Calculated properties

When Cu$_{2}$Al [C2/m, No. 12] (on the lattice of Ag2Al) is calculated with EAM (force field) (remark: without LO-TO splitting), the highest optical phonon frequency at Γ is 162 cm⁻¹.

We ran HISS on Ca2Au [Cmce] (+1% uniaxial strain along [100]) (remark: without LO-TO splitting) and found that its highest optical phonon frequency at Γ is 175 cm⁻¹.